Calculated properties

## Si(100)(2×1)-H, one H atop each dimer atom, etch step (*Si)2(*SiH)SiH + MeOH(g) → (*Si)2(*SiH)Si(OCH3) + H2(g) (MeOH replacing H), surface unit cell of 1.18 nm²
transition-state theory on HSE06-D3(BJ)//r²SCAN+rVV10 results
remark: r2SCAN+rVV10 missed its lab check on barriers
log10 of the rate of passing over the activation barrier in s⁻¹ per available site, gas reactant at 1 Torr, 25 °C: -18.4
log10 of the rate of passing over the activation barrier in s⁻¹ per available site, gas reactant at 1 Torr, 250 °C: -9.8
log10 of the rate of passing over the activation barrier in s⁻¹ per available site, gas reactant at 1 Torr, 600 °C: -5.1
log10 k (k in s⁻¹) at 25 °C, starting from the adsorbed state: -12.1
log10 k (k in s⁻¹) at 250 °C, starting from the adsorbed state: -2.0
log10 k (k in s⁻¹) at 600 °C, starting from the adsorbed state: 3.4

## α-cristobalite SiO2(101) with 4.9 single silanols per nm², etch step (*O)3Si(OH) + HF(g) → (*O)3SiF + H2O(g) (HF replacing OH), 1.63 nm² cell
transition-state theory on r²SCAN+rVV10 results
remark: this method missed its lab check on barriers
log10 of the rate of passing over the activation barrier in s⁻¹ per available site, gas reactant at 1 Torr, 250 °C: -2.6
log10 of the rate of passing over the activation barrier in s⁻¹ per available site, gas reactant at 1 Torr, 600 °C: -0.6
log10 k (k in s⁻¹) at 25 °C, starting from the adsorbed state: -6.8
log10 k (k in s⁻¹) at 250 °C, starting from the adsorbed state: 1.5
log10 k (k in s⁻¹) at 600 °C, starting from the adsorbed state: 5.9